Simulation summary

PET-OMAD-S (machine-learned potential) predicts that Zr4SnC2As (#187) has a ΔH_f of -1.00 eV atom⁻¹.
HSE06 gives Ta4CoSi (I422) (remark: doubtful: it includes the strain energy of another functional's geometry) a ΔH_f of -0.39 eV atom⁻¹.
RPA@r²SCAN predicts that SrIr3B2 (#191) (remark: doubtful: it includes the strain energy of another functional's geometry) has a ΔH_f of -0.52 eV atom⁻¹.
MACE-MPA-0 (machine-learned potential) predicts that Ca6Se3Te2S (#12) has a ΔH_f of -1.91 eV atom⁻¹.
vdW-DF2 predicts that Lu2RuAgC (#123) has a ΔH_f of -0.45 eV atom⁻¹.
r²SCAN gives BaAgAl2Si (#44) a ΔH_f of -0.31 eV atom⁻¹.
r²SCAN+D3(BJ)-ATM gives Y2In2SeS5 (#8) a ΔH_f of -1.57 eV atom⁻¹.
r²SCAN+SOC predicts that ZrTiAg (P4/nmm) has a ΔH_f of -0.07 eV atom⁻¹.
PBEsol gives InGeSbI6 (P312) a ΔH_f of -0.54 eV atom⁻¹.
LAK gives Mg2CdO3 (#131) (remark: doubtful: it includes the strain energy of another functional's geometry) a ΔH_f of -2.27 eV atom⁻¹.
optB86b-vdW predicts that Lu3InS (#221) has a ΔH_f of -0.82 eV atom⁻¹.
r²SCAN+rVV10 predicts that Sr4Mg2SbAs3 (#8) (remark: doubtful: it includes the strain energy of another functional's geometry) has a ΔH_f of -1.23 eV atom⁻¹.
r²SCAN predicts that Sc2In3AlN6 (#65) has a ΔH_f of -0.81 eV atom⁻¹.
AM05 predicts that AuAlTe2 (#122) has a ΔH_f of -0.23 eV atom⁻¹.
r²SCAN gives Be4SiC3N8 (C2) a ΔH_f of -0.54 eV atom⁻¹.
PET-OMAD-S+D3(BJ) (machine-learned potential) predicts that HgHI (#1) has a ΔH_f of -0.28 eV atom⁻¹.
r²SCAN predicts that TiTa2Nb3C3 (R3) has a ΔH_f of -0.69 eV atom⁻¹.
PET-OMAD-S (machine-learned potential) gives GaAl3N3As (#156) a ΔH_f of -0.75 eV atom⁻¹.
HSE06 predicts that Ga5AlP4Sb2 (Pmm2) has a ΔH_f of -0.40 eV atom⁻¹.
vdW-DF3-opt2 gives Hf2ZnGa (Fm-3m) a ΔH_f of -0.27 eV atom⁻¹.
HSE06 gives Zr6C2B (P-31m) a ΔH_f of -0.61 eV atom⁻¹.
optB88-vdW gives MgLaCu2Al (I-4m2) a ΔH_f of -0.30 eV atom⁻¹.
r²SCAN+rVV10 predicts that Hf2Nb4CN5 (P3m1) (remark: doubtful: it includes the strain energy of another functional's geometry) has a ΔH_f of -1.42 eV atom⁻¹.
MACE-MPA-0 (machine-learned potential) gives Sr4PbTe3Se2 (#8) a ΔH_f of -1.60 eV atom⁻¹.